Compound	System	Theory	Remark	Stable defect charge at EF − EV = 0, with EV that of Si [e]	Charge state of lowest formation energy at the Si conduction band minimum [e]
near-interface Si dangling bond (two Si neighbors and one O neighbor) in the HfO2/nitrided SiO2 gate stack on Si(001)	bottom interface Si(001)/SiO2, no. 4, 0.4 Å on the Si side	TASK	one site in one model; shallow levels aren't counted	0.00	-1
SiO2:N on Si(110)	Si dangling bond (backed by three Si, a centre of the Pb family) near the interface, 0.8 Å deep in Si, measured from interface 1	TASK	one site in one model; shallow levels aren't counted	0.00	-1